PET-MAD-S 1.6 (machine-learned potential) gives HfZr3O8 (Cmmm) an average volume per atom of 10.9 Å3/atom. SCAN gives CoGe₂Ti (Pmn2₁) (remark: doubtful: it includes the strain energy of another functional's geometry) a heat of formation of -0.29 eV atom⁻¹. PBEsol+D3(BJ) gives Ga2AlAs3 (I-4m2) (+2% biaxial strain in the (001) plane) a theoretical bandgap energy of 0.71 eV. AM05 predicts that PdCrO2 (C2/m) has a total magnetic moment per atom of 0.00 μB/atom. PBE+rVV10L gives an ultrathin sheet of ReS₄W (-2% in-plane uniaxial strain perpendicular to the shortest lattice vector) a workfunction of 4.26 eV. PET-OMat-S (machine-learned potential) predicts that ordered Cd₀.₅Zn₀.₅S (P3m1) has an average volume per atom of 23.1 Å3/atom. PW91 predicts that NiAs-type chromium antimonide (spin polarisation off) has a density of states within about 0.2 eV of the Fermi energy of 1.117 states/eV per atom. DFT-LDA predicts that tungsten disulfide (P6₃/mmc) (ε_biax = -2.4% in the (0001) plane) has a theoretical min. direct gap of 2.180 eV. In the lab, unstrained WS2 (P63/mmc) shows a smallest direct gap of 2.0 eV (300 K, A exciton transition energy, exciton binding not added). DFT (PBE) gives Al₂BaO₆Sn (P4/mmm) an average volume per atom of 11.1 Å3/atom. DFT (r2SCAN) gives 4H-silicon carbide (under 15 GPa pressure) a theoretical min. direct gap of 3.831 eV. Experiment gives SiC (cubic, F-43m) at ambient pressure a smallest direct gap of 6.0 eV (300 K). PBE+U gives Fe₂O₇Si₂ (C2/c) a heat of formation of -2.51 eV atom⁻¹. GW (G₀W₀@PBE) gives B3 aluminum antimonide (uniaxial strain ε = -1% along [111]) (remark: doubtful: the k-points may have missed a band edge, or a crossing of bands) a theoretical bandgap energy of 1.63 eV. When unstrained AlSb (zincblende, F-43m) is measured, the band gap is 1.62 eV. DFT (PBE) predicts that BiMn₂Sb (P-6m2) has a density of states within about 0.2 eV of the Fermi energy of 0.521 states/eV per atom, a mean carrier speed at the Fermi energy of 5.205 10⁵ m/s, a spin polarization near the Fermi level of 1.40 % and a maximum site-projected spin moment of 3.467 μB. DFT (PBEsol) predicts that Cu₅O₇Zn₂ (C2/m) has a mean bond length between the Cu site and its 6 nearest neighbours of 2.101 Å. DFT (PBEsol) predicts that YGaP2 (P3m1) (on the lattice of InGaP2) has a mean nearest-neighbour distance of 2.369 Å and a mean bond length between the Y site and its 4 nearest neighbours of 2.568 Å. DFT (PBE) gives MnPd₄ (I4/mmm) a calculated density of 10.51 g/cm3, a mean nearest-neighbour distance of 2.717 Å, a lattice constant a of 2.839 Å, a lattice constant c of 18.84 Å and a mean bond length between the Pd site and its 12 nearest neighbours of 2.796 Å. RPBE gives AlAsGa₂Li₂ (P3m1) a density of states within about 0.2 eV of the Fermi energy of 0.196 states/eV per atom. DFT (r2SCAN) predicts that ordered W₀.₅Mo₀.₅Se₃ (P4/mmm) (remark: doubtful) has a density of states within about 0.2 eV of the Fermi energy of 0.675 states/eV per atom. DFT (PBEsol) gives ordered Ga₀.₅Al₀.₅P (Pmn2₁) (under biaxial strain of +3% in the (001) plane, other dimensions fixed) (remark: without LO-TO splitting) an ω_max(Γ) of 408 cm⁻¹. MACE-MPA-0 (machine-learned potential) predicts that B₄CuFe₂Pt (Pm) (remark: without LO-TO splitting) has an ω_max(Γ) of 680 cm⁻¹. DFT-LDA gives ordered W₀.₅Mo₀.₅Te₂ (P-6m2) (ε_biax = +1% in the (0001) plane) an orientationally averaged effective hole mass (harmonic average) of 1.305 mₑ. LAK predicts that hafnium diselenide (Fm-3m) (remark: doubtful: it includes the strain energy of another functional's geometry) has a heat of formation of -0.97 eV atom⁻¹. PW91 gives PZT 50/50 (Pmm2) (remark: doubtful: it includes the strain energy of another functional's geometry) a heat of formation of -2.43 eV atom⁻¹. MACE-MPA-0 (machine-learned potential) predicts that AsCa₃Cu₃PSb (P-6) has a B0 of 61 GPa.